{"compound": "rhombohedral ScGeTe₃", "space_group": "R3̄, rhombohedral", "system": "carriers: electrons", "method": "DFT-HSE06", "remark": "or more", "electron mass in HSE06, in the heaviest direction [mₑ]": 50}